Calculated properties

Li2ScGaSe2Te2 [P1] by PET-OMAD-S (machine-learned potential) => atomic volume 26.3 A^3/atom
Hf2Mo2TiO10 [R3m] by MS1 => net magnetization 0.27 Bohr magnetons per atom
Co5Ni4 [I4/mmm], +1.5% shear strain between [001] and [110] by DFT (PBEsol) => electronic density of states near the Fermi level (within about 0.2 eV) 1.023 states/eV per atom, electron spin polarization in an energy window around EF -69.99 %, maximum site-projected spin moment 1.637 μ_B, elastic strain energy 1.253 meV atom⁻¹, shear stress 2.569 GPa
CdMg2ZnS4 [P3m1] by optPBE-vdW => ΘD (elastic) 296.2 K
Ni2CuSn4 [R-3m], +2% biaxial strain in the (0001) plane by optB88-vdW => electronic density of states near the Fermi level (within about 0.2 eV) 0.390 states/eV per atom
Sr2Mg2AgAu3Zn2 [C2] by DFT (r2SCAN) => atomic volume 22.4 A^3/atom
SrCaTi2N4 [P4mm] by hybrid DFT (HSE06) => calculated smallest direct gap 1.969 eV
AlGa2N2P [Imm2] by MS-PBEl => atomic volume 13.9 A^3/atom